Simulation summary

compound	space group	system	theory	remark	result
GeLu2O5	P21/c	-	r2SCAN	-	frequency of the highest phonon mode 869 cm^-1; frequency of the uppermost LO branch as q → 0 858 cm^-1; first moment of the normalized phonon density of states 355 cm^-1; Debye temp. (from avg. phonon frequency) 680 K; largest gap in the phonon spectrum 100 cm^-1; zero-point energy (ZPE) 66.0 meV atom⁻¹
elpasolite Cs2ErF6Na	-	-	r2SCAN	-	Fröhlich α (electrons) 4.20; e⁻ polaron binding energy 160 meV; electron polaron mass 1.2 mₑ; Fröhlich polaron coupling constant for holes 18.9; average energy of the polar longitudinal-optic modes 36 meV
Cd2Zn2TeSe3	C2	-	r²SCAN+rVV10 and r²SCAN	signs depend on the cell's orientation	piezoelectric strain tensor component d34 -3.2 pC/N; piezoelectric strain tensor component d36 -2.5 pC/N
Ba6SeS5	C2/m	at 600 K	r²SCAN+rVV10	-	phonon thermal conductivity (κ_ph) 2.6 W/m-K; isotopically pure lattice thermal conductivity 2.6 W/m-K; phonon thermal conductivity κ_ph in grains of size 100 nm 1.7 W/m-K; phonon thermal diffusivity D_ph 2.1 mm²/s; constant-volume heat capacity 1.24 MJ/(m³ K); heat-capacity-weighted anharmonic linewidth-to-frequency ratio in percent 5.4